Computed values

According to optB88-vdW//r2SCAN+rVV10, tricarbonyl(2,3-dimethylbutadiene)ruthenium adsorbed on a full inhibitor layer of acetic acid (bound by AcOH + OH* → C2H3O2* + H2O; 3.4 per nm²), less one molecule per cell, on amorphous SiO2 with 4.1 OH per nm² (1.45 nm² cell) (remark: not checked against measurements; one patch of a glass that a learned potential made; the slab has a lower form) has a molecular adsorption energy, E(surface + molecule) − E(surface) − E(molecule) of -0.97 eV.
At the LAK on r2SCAN geometries level, an O atom (bonded to 2 In, 1 Ga and 1 Zn at 1.85 to 2.30 Å) in am-InGaZnO₄ (non-defective cell, melt-quench realization 3) (remark: such values missed their lab check; a learned potential made the glass) shows a ¹⁷O quadrupole coupling constant (C_Q) of -2.01 MHz.
At the harmonic transition-state theory on RPBE//rev-vdW-DF2 level, H abstraction from H₂O* by Me-amd* yielding OH* and HMe-amd* on the (10-11) surface of ruthenium (HMe-amd: N,N'-dimethylacetamidine, Me-amd: N,N'-dimethylacetamidinate) shows a lg(kf/s⁻¹) at 200 °C, site-normalised, unit coverages of 5.3, a lg(kf/s⁻¹) at 300 °C, site-normalised, unit coverages of 6.3, a lg(kf/s⁻¹) at 400 °C, site-normalised, unit coverages of 7.0 and a log10 of the reverse rate constant in s⁻¹ at 300 °C, per site at unit coverages of 6.7.